At the HSE06 ΔSCF on r2SCAN geometries level, the (B<sub>Si</sub>–Ni<sub>i</sub>) defect complex in diamond cubic silicon (charge -1, atom: B with 1 Ni at 2.02 Å and 4 Si at 2.03 to 2.14 Å, part of the defect) (remark: such values missed their lab check, which had only other elements; one k-point can split like atoms by about 0.3 eV) shows a B 1s core-level shift with respect to B_Si in the -1 charge state of 0.24 eV. According to PBEsol ΔSCF on r2SCAN geometries, the (C<sub>N</sub>–H<sub>i</sub>) defect complex in c-boron nitride (charge 0, atom: B with 1 C at 1.56 Å and 3 N at 1.56 to 1.57 Å, 1.6 Å from the defect) (remark: such values missed their lab check, which had only other elements) has a B 1s BE shift vs. pristine crystal of -0.89 eV. According to HSE06 ΔSCF on r2SCAN+rVV10 geometries, a B atom (in C6H19BHfN3O2; bonded to 2 O, and to O of the surface) of the adsorbed product of the step B-O-H* + Hf(NMe2)4 → B-O-Hf(NMe2)3* + HNMe2 (earlier: BCl3 binds at O-H and loses Cl as HCl, then H2O replaces the grafted group's Cl with OH, releasing HCl (twice)) on hydroxylated α-cristobalite SiO<sub>2</sub>(101) (single silanols, 4.9 OH/nm²) (coverage 0.61 per nm²) (remark: not checked against measurements; the product may have lower forms; less sure, as electrons probably drifted into a level that the hole pulls down) has a B 1s binding energy shift relative to B bonded to 3 Cl in gas-phase BCl<sub>3</sub> of -1.72 eV.